Calculated properties

When RaSc2Os (Cmcm, No. 63) is calculated with r²SCAN, the atomic volume is 34.4 Å³/atom.